Computed values

## ZrNbAlC (P3̄m1), Si at the Al position, 1 out of 8
r²SCAN+SOC results
substitution energy: -0.2 eV

## ZrCo₄Ge₆ (I4̄2m), (001) slab, 8.5 Å thick film
r2SCAN results
workfunction: 5.0 eV

## SrAgCu, (112̄0)-cut slab, ~11 Å thick, outermost Ag replaced by Au
r2SCAN results
remark: doubtful
mean density of states in a window of roughly ±0.2 eV centred on EF: 0.398 states/eV per atom

## AuAlS2 (P42/m), (101) surface, 16.7 Å film
r2SCAN results
average nearest-neighbor distance: 2.265 angstrom
extent of the slab's atomic coordinates along the surface normal: 16.32 angstrom
minimum atomic pair distance r_min: 2.113 angstrom

## Ti₄Ag₄Cu₄Al₃Ga (P4̄3m)
PBEsol results
enthalpy of formation: -0.2 eV atom⁻¹

## Y₅ZrSb₆ (C2/m), neutral vacancy on the Y sublattice (site 1 of 3), 36 atoms/cell
PBEsol results
mean density of states in a window of roughly ±0.4 eV centred on EF: 0.264 states/eV per atom

## Sn₃Te₂S₂ (P1̄), Bi at the Te position, 1 out of 10
r²SCAN+D3(BJ) results
mean density of states in a window of roughly ±0.4 eV centred on EF: 0.336 states/eV per atom

## PtAgCu₅Al (R3m), Li at the Ag position, 1 out of 4
r2SCAN results
length of lattice vector a: 4.154 angstrom
unit-cell parameter c: 20.71 angstrom
mean dopant–neighbour distance over the 14 closest atoms: 2.728 angstrom
ΔV_atom/V_atom: -1.136 %